Computed values

compound & symmetry & functional & result & measured \\
\hline
(NH4)2S2O8 & P2_1/c, monoclinic & r²SCAN+rVV10 & formation energy -0.93 eV/atom & formation enthalpy -1659 kJ/mol \\
SrRh4Sn2 & P42/mnm & r²SCAN & permittivity at 633 nm (ε1) -1.1; permittivity at 633 nm (ε2) 23 & - \\